First-principles data

| Formula | Space group | System | Functional | Remark | Heat of formation [eV atom⁻¹] |
|---|---|---|---|---|---|
| AlSr2NbO6 | P4/mmm | P4/mmm order with 67% unlike pairs | DFT-PBEsol | - | -3.10 |
| CoRu₈ | I4/mmm | - | PET-OMat-S (machine-learned potential) | - | 0.48 |
| Al₅Ni₂Ta | I4/mmm | - | r2SCAN+rVV10 | - | -0.49 |
| Ag₄B₂GaInS₈ | C2 | - | DFT-HSE06 | - | -0.45 |
| C₂₀H₈Cl₂Mn₂O₈S₂ | P-1 | - | DFT-r2SCAN | doubtful: it includes the strain energy of another functional's geometry | -0.39 |
| Hg2Cd6S7Se | P3m1 | - | DFT-r2SCAN | - | -0.64 |
| AlNaO₆Zr₂ | Pmm2 | - | DFT-r2SCAN | - | -3.11 |
| As₂GaIn | Pmc2₁ | - | DFT-r2SCAN | - | -0.40 |